Simulation summary

TaNb2O6 (P42/mnm), (100) surface by DFT (r2SCAN) (remark: perhaps lowered by a distortion) => specific surface energy 1.2 J/m2
CsHgF4 (11-1) (No. 15) by r²SCAN+rVV10 => specific surface energy 0.3 J/m2
VB4 (Immm), (001) surface by DFT (r2SCAN) => specific surface energy 2.7 J/m2
ScAlZr12N16 (110) (No. 123) by DFT (r2SCAN) => specific surface energy 1.5 J/m2
TiSnO4 (110) (No. 7) by DFT (r2SCAN) => specific surface energy 1.5 J/m2
Cu3PSe2S2 (Pmn21), (210) surface by r²SCAN+rVV10 => specific surface energy 0.5 J/m2
CeV4O12 (101) (No. 60) by DFT (r2SCAN) => specific surface energy 0.3 J/m2
CuCo4InSe8 (F-43m), (311) surface, no spin by DFT (r2SCAN) => specific surface energy 0.7 J/m2
SrAuAl4 (021) (No. 63) by DFT (r2SCAN) => specific surface energy 0.9 J/m2
RbBaSb (Pnma), (201) surface by DFT (r2SCAN) => specific surface energy 0.4 J/m2
Ba2Zn2ClF7 (011) (No. 11) by DFT (r2SCAN) => specific surface energy 0.5 J/m2
W2Si3As3SeS3 (P-6), (10-13) surface by r²SCAN+D4 (remark: may be polar) => specific surface energy 0.9 J/m2
Li4SiSb3 (310) (No. 229) by DFT (r2SCAN) (remark: perhaps lowered by a distortion) => specific surface energy 0.1 J/m2
W2OsN (10-10) (No. 187) by DFT (r2SCAN) => specific surface energy 3.3 J/m2
WRe8Ir (Amm2), (001) surface by DFT (r2SCAN) => specific surface energy 3.1 J/m2
Zn2AuAlTe4 (110) (No. 121) by DFT (r2SCAN) => specific surface energy 0.3 J/m2
CuRhO2 (20-23) (No. 194) by r²SCAN+U => specific surface energy 1.5 J/m2
HgS2 (201) (No. 205) by DFT (r2SCAN) (remark: perhaps lowered by a distortion) => specific surface energy 0.2 J/m2
Rb2HgZn2GeTe6 (20-5) (No. 15) by r²SCAN+rVV10 => specific surface energy 0.3 J/m2
W3MoAl4B4 (Amm2), (211) surface by DFT (r2SCAN) => specific surface energy 2.2 J/m2
RuRh3Al4 (321) (No. 229) by DFT (r2SCAN) => specific surface energy 2.7 J/m2
Ag2CuPTeSe3 (010) (No. 31) by DFT (r2SCAN) => specific surface energy 0.1 J/m2
silver dichloride (AgCl2) (No. 141), (112) surface by r²SCAN+rVV10 => specific surface energy 0.3 J/m2
Li2MgNb4O8 (001) (No. 10) by DFT (r2SCAN) => specific surface energy 1.1 J/m2
calcium-ferrite-type CaCo2O4 (100), no spin by r²SCAN+rVV10 => specific surface energy 1.8 J/m2
Y2RhIrTe2 (I-42d), (100) surface by r²SCAN+rVV10 => specific surface energy 1.3 J/m2
Mo2TcGe (221) (No. 131) by DFT (PBEsol) => specific surface energy 2.6 J/m2
BaPt3Zn2 (Cmmm), (130) surface by r²SCAN+rVV10 => specific surface energy 1.4 J/m2
vanadium dioxide (VO2) (No. 60), (110) surface by DFT (r2SCAN) => specific surface energy 0.7 J/m2
BiRh2AsTe2 (P21), (100) surface by r²SCAN+rVV10 => specific surface energy 1.0 J/m2
CsSbP2S6 (11-22) (No. 143) by r²SCAN+rVV10 (remark: perhaps lowered by a distortion) => specific surface energy 0.2 J/m2
ScTi13N16 (001) (No. 123) by DFT (r2SCAN) => specific surface energy 1.3 J/m2